DyZnGa in P6_3/mmc by PBEsol with Hubbard-I f levels -> calculated Eg in the Hubbard-I limit (zero or 4f-level-limited) 0.00 eV